Computed values

Calculations on the gas-phase reaction RuF → Ru + F with PBE0-D3(BJ) (remark: not checked against measurements; spin-orbit coupling is treated only roughly) yield an enthalpy of bond dissociation at 298 K of 393.7 kJ mol⁻¹ and a ΔS of reaction at T = 298 K and p = 1 bar of 105 J/(mol K). Calculations on the gas-phase reaction Al(dmp)3 → Al(dmp)2 + dmp (dmp: 3-dimethylaminopropyl) with ωB97M-V//PBE0-D3(BJ) (remark: not checked against measurements) yield an enthalpy of bond dissociation at 298 K of 356.5 kJ mol⁻¹, a Gibbs free energy of reaction at 298 K and 1 bar of 288 kJ mol⁻¹, a Gibbs free energy of reaction at 500 K and 1 bar of 240 kJ mol⁻¹ and a Gibbs free energy of reaction at 700 K and 1 bar of 191 kJ mol⁻¹. Calculations on the gas-phase reaction Ni(CO)3(thf) → Ni(CO)3 + THF (thf: tetrahydrofuran) with CCSD(T)//PBE0-D3(BJ) yield an enthalpy of bond dissociation at 298 K of 54.8 kJ mol⁻¹. With ωB97M-V//PBE0-D3(BJ), we obtain for the gas-phase reaction PMe2(NCO) → PMe2 + NCO (remark: not checked against measurements) an enthalpy of bond dissociation at 298 K of 381.0 kJ mol⁻¹, a Gibbs free energy of reaction at 298 K and 1 bar of 332 kJ mol⁻¹, a Gibbs free energy of reaction at 500 K and 1 bar of 297 kJ mol⁻¹ and a Gibbs free energy of reaction at 700 K and 1 bar of 263 kJ mol⁻¹. Calculations on the gas-phase reaction Ga(OH)3 → Ga(OH)2 + OH with r2SCAN-D4//PBE0-D3(BJ) (remark: not checked against measurements) yield an enthalpy of bond dissociation at 298 K of 405.2 kJ mol⁻¹. With ωB97M-V//PBE0-D3(BJ), we obtain for the gas-phase reaction MoF4Cl → MoF3Cl + F an enthalpy of bond dissociation at 298 K of 371.1 kJ mol⁻¹, a Gibbs free energy of reaction at 298 K and 1 bar of 327 kJ mol⁻¹, a Gibbs free energy of reaction at 500 K and 1 bar of 297 kJ mol⁻¹ and a Gibbs free energy of reaction at 700 K and 1 bar of 268 kJ mol⁻¹. Calculations on the gas-phase reaction MnCp(CO)2(py) → MnCp(CO)(py) + CO (py: pyridine) with r2SCAN-D4//PBE0-D3(BJ) (remark: this method missed its lab check; a ground state's spin is unsure) yield an enthalpy of bond dissociation at 298 K of 195.5 kJ mol⁻¹. With PBE0-D3(BJ), we obtain for the gas-phase reaction Mo(CO)5 → Mo(CO)4 + CO (remark: this method missed its lab check) an enthalpy of bond dissociation at 298 K of 164.5 kJ mol⁻¹ and a ΔS of reaction at T = 298 K and p = 1 bar of 156 J/(mol K).